DFT results

r2SCAN molecular dynamics run on S-modified Mo(110) (1.2 S nm⁻² added to the bare surface), recoil ejection of S from the surface, kick along the outward normal to the S atom, which has 4 S-Mo bonds to the surface and is outermost, 0.84 nm² cell at 0 K, one trajectory after a recoil of 6.759 eV finished: force on sulfur directed back towards the surface at 8.59 fs = 3.69 eV/Å, force on sulfur directed back towards the surface at 18.82 fs = 3.81 eV/Å, force on sulfur directed back towards the surface at 32.4 fs = 2.40 eV/Å, force on sulfur directed back towards the surface at 47.91 fs = 1.24 eV/Å, force on sulfur directed back towards the surface at 72.15 fs = 0.65 eV/Å, force on sulfur directed back towards the surface at 101.88 fs = 0.25 eV/Å
PBEsol ΔSCF on r2SCAN+rVV10 geometries run on bare (110) face of GaAs, Ga atom (bonded to 3 C, and to As of the surface) of intact adsorbed GaEt3, coverage 0.74 per nm² (remark: its lab check passed, but had no case like this; its calibration, in a metal, may not carry over; at best metastable, as a reacted form is lower) finished: BE(Ga 2p3/2) relative to E_vac of the surface prior to adsorption (single-line experimental calibration) = 1120.75 eV
r2SCAN run on amorphous indium gallium oxide with an atomic In:Ga ratio of 3:1, O atom (bonded to 2 In and 1 Ga; 3.97 Å from the defect) at interstitial H (charge -1; as H on metal; nearest metals In at 1.9 Å, In at 1.9 Å, In at 2.4 Å, In at 3.1 Å and In at 3.2 Å) (remark: not checked against measurements; a learned potential made the glass; usually not the lowest form at this charge; without the cell's charged background, about 0.2 eV higher per unit of positive charge; with the core hole its sign may differ) finished: O 1s binding energy shift in the initial-state approximation, relative to the O mean in the pristine film = -0.96 eV, O 1s BE shift (initial state only, same atom, defective minus pristine) = -0.08 eV
LAK on r2SCAN geometries run on amorphous indium zinc oxide with an atomic In:Zn ratio of 5:1, O atom (bonded to 3 In and 1 Zn at 2.15 to 2.22 Å), defect-free, quenched sample 6 (remark: such values missed their lab check; a learned potential made the glass) finished: ¹⁷O quadrupolar coupling constant C_Q = 0.98 MHz
RPBE//rev-vdW-DF2 run on CH3CH* + O* → CH3C* + OH* step on the (111) surface of Pt (remark: the path may rise further; only an estimate, as no saddle converged) finished: activation energy relative to the separately adsorbed reactants = 1.10 eV
PBEsol (partly with r2SCAN force constants) + T-matrix run on diamond cubic silicon (No. 227), substitutional W atom, neutral, 2 unpaired electrons (remark: not checked against measurements; leaves out scattering by the defect's spin or reorientation; from a small supercell, whose images affect the defect strongly) finished: lowest frequency of resonant phonon scattering, identified from phase shifts, sharp or broad = 1.9 THz
HSE06 ΔSCF on r2SCAN+rVV10 geometries run on bare bixbyite In2O3(111), O atom (in HO2; bonded to O, and to 2 In of the surface) of reacted H2O2 (split into HO2 (on In) and H (on O)), coverage 0.56 per nm² (remark: not checked against measurements; other products may be lower; less sure, as electrons probably drifted into a level that the hole pulls down) finished: O 1s CLS vs. gaseous H2O2 (O site bonded to H and O) = -3.46 eV
r2SCAN-D4//ωB97X-D3(BJ) run on gas-phase formation of SiCl3CH3 and GaH(CH3)2 from SiHCl3 and Ga(CH3)3 via ligand exchange (remark: not checked against measurements) finished: H(products) − H(reactants) at 298 K = -31.5 kJ/mol
LAK on r2SCAN geometries run on amorphous gallium zinc oxide with an atomic Ga:Zn ratio of 2:1, O atom (bonded to 2 Ga and 1 Zn; 3.15 Å from the defect) at an O vacancy holding one H (charge -1; as H on metal; the missing O was bonded to 3 Ga; nearest metals Ga at 1.2 Å, Ga at 1.8 Å, Ga at 2.8 Å, Ga at 2.9 Å and Zn at 3.5 Å) (remark: such values missed their lab check; a learned potential made the glass; metals trap two of the electrons) finished: ¹⁷O quadrupolar coupling constant C_Q = 5.00 MHz
r2SCAN+rVV10 run on clean Ru(0001), gain peak (mostly the bend of CH bonded to two C and Ru) in the infrared difference spectrum (after less before, reacting groups only, field normal to the surface, 20 cm-1 line width) of the step Cu(acac)2 → Cu(acac)* + acac*, 1.0 nm² cell (remark: not checked against measurements; the product may have lower forms) finished: IR intensity gained per cell (single-line equivalent at equal height) = 13 km/mol
r2SCAN run on theta-alumina, N-on-O substitution, on the O site with 3 Al neighbours at a mean 1.83 Å, net spin 1 μB at charge +2 and 0 μB at charge +1, in a metastable form at charge +1 (remark: such barriers missed their lab check, and real ones can be far lower) finished: classical barrier for electron capture at charge state +2 (configuration-coordinate diagram) = 2.12 eV
PBEsol ΔSCF on r2SCAN+rVV10 geometries run on hydroxylated anatase TiO2 (001) facet with 4.7 singly coordinated OH groups per nm², Cl atom (bonded to Si) of intact adsorbed Si(nPr)Cl3, coverage 0.78 per nm² (remark: its lab check passed, but had no case like this; the real surface's full reconstruction is left out) finished: BE(Cl 2p3/2) relative to E_vac of the surface prior to adsorption (single-line experimental calibration) = 204.77 eV
PBEsol run on Nb substituting for Al in amorphous Al2O3 sandwiched between Ru(0001) electrodes, 2.1 Å from the electrode's outer plane at interface 1, at a site bonded to 3 O + 2 Ru, 10.5×10¹³ per cm² (remark: one site in one model; only its sign was checked against measurements) finished: electron Schottky barrier shift (positive if the effective work function rises) = -0.01 eV
ωB97M-V/C-PCM//B3LYP-D4 run on aqueous cleavage of the Ge-O bond of Ge(GeH3)3-OGeH3 (a cluster model of germanium's native oxide) by H2O2 (keeping its O-O bond), 3 further explicit waters, etchant at 1 mol/L, an alternative to the lowest path found, associative path (remark: this method missed its lab check; rough, as a constrained structure stands in for a saddle) finished: Gibbs free energy of activation ΔG‡ at 25 °C for the greatest climb from the reactants or any previously reached minimum = 133.5 kJ/mol
r2SCAN run on zinc-blende ZnS (F-43m), S on Zn's site, net spin 1 μB at charge +1 and 0 μB at charge 0 (remark: from an extrapolated curve; such values missed their lab check) finished: lattice relaxation energy in charge state +1, starting from the relaxed structure of charge state 0 = 0.48 eV
harmonic transition-state theory on RPBE//rev-vdW-DF2 run on the reaction WOF4* → WF4* + O* on Si-terminated tetragonal WSi2(112) precovered with 14.5 Si per nm², 1.24 nm² cell (remark: an adsorbed state may be short-lived; the search may have missed a lower arrangement of the layer; only an estimate, as no saddle converged; may be too fast, as any rise to the separated fragments isn't counted) finished: log10 k_fwd (s⁻¹) at 200 °C = 1.3, log10 k_fwd (s⁻¹) at 300 °C = 3.1, log10 k_fwd (s⁻¹) at 400 °C = 4.4
r2SCAN run on MgO (Fm-3m), Ag on Mg's site, net spin 1 μB at charge +2 and 2 μB at charge +1 (remark: one charge would lose its carrier to a band; such barriers missed their lab check, and real ones can be far lower) finished: classical barrier to hole trapping by the defect in charge state +1, from configuration-coordinate curves = 0.32 eV
PBEsol on r2SCAN geometries run on Ni3Si (Pm-3m), Mn migration by the vacancy mechanism, on Ni's site, paired with a vacancy of Ni (remark: not checked against measurements) finished: Eb(solute–vacancy), with Eb > 0 for attraction = 0.03 eV
rev-vdW-DF2 run on CHCCHCHCC(ads) on Rh(100) finished: nearest-neighbour C_ads–Rh_surf distance = 2.00 Å, r_max(C–C), adsorbate-internal bonds = 1.46 Å, r(C–H) within the adsorbate = 1.10 Å
HSE06 run on c-boron phosphide, Cd-on-B substitution (remark: not checked against measurements) finished: q_max (stable charge states) = 1 e, lowest stable defect charge state = -1 e
LAK on r2SCAN geometries run on In-Ga-Zn oxide (amorphous, 2:1:1 metal atomic ratio), O atom (bonded to 2 In, 1 Ga and 1 Zn; 2.78 Å from the defect) at an O vacancy (charge +2; the missing O was bonded to 1 In and 2 Ga; nearest metals Ga at 1.7 Å, Ga at 2.2 Å, In at 2.3 Å, Zn at 3.1 Å and In at 3.3 Å) (remark: such values missed their lab check; a learned potential made the glass; includes a lasting rearrangement of the glass) finished: ¹⁷O quadrupolar coupling constant C_Q = 2.10 MHz
r2SCAN ΔSCF on HSE06 geometries run on Al2O3 on In3GaZn2O8 (both amorphous), O atom (bonded to 1 W at 1.78 Å and 1 Zn at 2.15 Å with an angle of 102°; bonded to the added W; 6.3 Å into the amorphous In3GaZn2O8 from the other interface) at W on In's site with added H (charge +3; spin moment 1 μB; 7.0 Å into the amorphous In3GaZn2O8 from the interface) in a stack (remark: atoms' shifts narrowly missed their lab check; one small model of the interface; the mean of any spin-split line; includes a wider rearrangement of the stack) finished: EB(O 1s, with defect) − EB(O 1s, same atom without defect) = 1.73 eV
r2SCAN run on 3C-gallium phosphide, Ag-on-Ga substitution, in its lowest form at each charge (remark: not checked against measurements) finished: minimum principal component of the elastic dipole tensor, charge state -1, Fermi level at the valence band maximum (positive for expansion) = -1.4 eV, elastic dipole tensor, middle principal component, q = -1, EF at VBM, positive if the defect expands the lattice = 4.0 eV, P_max(q = -1, EF = E_VBM), largest eigenvalue of the elastic dipole tensor (positive = expansion) = 4.0 eV
optB88-vdW//rev-vdW-DF2 run on the reaction SiHBr3* → SiHBr2* + Br* on Si-terminated ZrSi2(021) (axes c < a < b) (remark: the same calculation in rev-vdW-DF2 missed its lab check; the saddle is mainly another motion than the bond's breaking) finished: forward activation barrier from the adsorbed reactant = 0.19 eV, transition-state level on the energy profile, with the gas-phase reactant as zero = -0.40 eV
r2SCAN with half a core hole run on In-Ga-Zn oxide (amorphous, 2:1:2 metal atomic ratio), O atom (of a hydroxyl; neighbours Zn at 2.03 Å (which has 5 O), Zn at 2.20 Å (4 O), In at 2.28 Å (5 O); H at 0.968 Å; 0.97 Å from the defect) at interstitial H (charge +1; as a hydroxyl; nearest metals Zn at 2.5 Å, Zn at 2.6 Å, In at 2.8 Å, In at 2.8 Å and In at 3.2 Å) (remark: such values missed their lab check; a learned potential made the glass; includes a lasting rearrangement of the glass) finished: O K-edge XANES onset shift (same atom, with defect minus without) = 1.31 eV, O K-edge absorption centroid shift relative to the same atom without the defect = 1.04 eV
PW6B95-D3(BJ)//ωB97X-D3(BJ) run on reactant complex (RC) for the ligand-exchange reaction Ta(CH3)2I3 + Al(CH3)3 → Ta(CH3)3I2 + Al(CH3)2I in the gas phase, singlet (remark: not checked against measurements) finished: enthalpy at 298 K with respect to the infinitely separated reactants = -33.6 kJ/mol
transition-state theory on HSE06-D3(BJ)//r2SCAN+rVV10 with a ωB97M-V cluster correction run on α-quartz SiO2(10-10) with 7.6 vicinal silanols per nm², etch step (*O)2SiF2 + HCl(g) → (*O)SiClF2 + *OH (HCl breaking the Si-O back bond; once the site has reacted with 1 HF), 1.31 nm² cell (remark: r2SCAN+rVV10 missed its lab check on barriers) finished: log10 of the reaction rate per free site in s⁻¹ from the gas phase at 1 Torr and 25 °C = -19.9, log10 of the reaction rate per free site in s⁻¹ from the gas phase at 1 Torr and 250 °C = -10.5, log10 of the reaction rate per free site in s⁻¹ from the gas phase at 1 Torr and 600 °C = -5.5, log₁₀ of the surface reaction rate constant k (s⁻¹) from the adsorbed state at 25 °C = -15.7, log₁₀ of the surface reaction rate constant k (s⁻¹) from the adsorbed state at 250 °C = -4.0, log₁₀ of the surface reaction rate constant k (s⁻¹) from the adsorbed state at 600 °C = 2.3
r2SCAN on r2SCAN+rVV10 geometries run on bare monoclinic HfO2(-111), C atom (bonded to 3 H and N; one of 5 alike) of intact adsorbed ZrCp(NMe2)3, coverage 0.76 per nm² finished: Bader charge on C in the ground state = 0.32 e, Bader charge of C with the core hole (hole charge included) = -0.78 e, Bader electrons gained by the adsorbate upon core-hole creation (overestimates the charge transfer) = 0.15, spread of the C 1s initial-state shifts across like atoms (highest minus lowest) = 0.19 eV
rev-vdW-DF2 run on CHCC adsorbed on Al/Cu-terminated θ-CuAl2 (101) slab (remark: the surface itself rearranges) finished: nearest-neighbour C_ads–Al_surf distance = 2.02 Å, nearest-neighbour C_ads–Cu_surf distance = 2.17 Å, r_max(C–C), adsorbate-internal bonds = 1.33 Å, r(C–H) within the adsorbate = 1.09 Å
PBEsol on r2SCAN geometries run on Ga interstitial in hydrogenated amorphous silicon carbonitride (a-SiCN:H, 21 at.% H), charge +1, Fermi level at mid-gap, mean over cells' lowest sites (remark: not checked against measurements; the glass is a bond-switching model; the guest binds to a flaw of the glass in some cells; the glass settled further in some cells) finished: solution energy relative to bulk Ga = 0.29 eV
DD-PBE0 on HSE06 geometries run on carbon (C) (No. 227), substitutional Ti atom, charge +1, spin 1/2, about C1 symmetry, nucleus: C with 4 C at 1.53 to 1.55 Å, 3.63 Å from the atom with the most spin finished: ¹³C isotropic hyperfine parameter a_iso = 4.87 MHz, axial component b of the carbon-13 hyperfine tensor (A∥ = a + 2b) = 2.29 MHz, spin-up minus spin-down electron count in the atom's Voronoi cell = 0.015 electrons
rev-vdW-DF2 run on cyclo[CH(SiCl3)CHCHCHCH]* -> (Cp)* + SiCl3* on Si-terminated Mo5Si3(110) finished: breaking Si-C bond distance at the TS = 2.46 Å, magnitude of the imaginary frequency at the transition state in the rigid-slab approximation = 195 1/cm, Bader charge on the adsorbate in the transition state (net) = -1.73 e, zero-point vibrational energy correction to the forward reaction barrier = -0.09 eV